crystal & symmetry & theory & r2SCAN gap without the coupling [eV] \\
\hline
CsBaVSe$_4$ & P2$_1$/m & r2SCAN & 1.29 \\
C$_2$HAg$_2$ClN$_2$S$_2$ & P2$_1$/c & r2SCAN & 2.38 \\
C$_6$H$_9$KO$_8$ & P2$_1$ & r2SCAN & 5.05 \\
Zn2SnSiP4 & I-4 & r2SCAN & 1.47 \\
Ba$_2$LaSbO$_6$ & Pn$\bar{3}$ & r2SCAN & 4.92 \\
half-Heusler ZrCoBi & - & r2SCAN & 1.14 \\
Tl$_3$ThCl$_7$ & Cm & r2SCAN & 4.13 \\
OsO$_2$F$_3$ & Pc & r2SCAN & 0.97 \\